DFT results

Pt2Si [I4/mmm], free-standing 0.77 nm diameter [001] nanowire, 18 atoms per repeat, as Pt12Si6, 300 K, current along the wire; PBEsol on rescaled r2SCAN geometries (remark: not checked against measurements; run without spin, though it may be magnetic); ballistic conductance 3.46 G₀; ballistic conductance per cross-sectional area 0.579 ×10¹⁵ S/m²; ratio to the bulk's ballistic conductance per area 0.576; ratio to the bulk's conductivity (at the same constant relaxation time) 0.122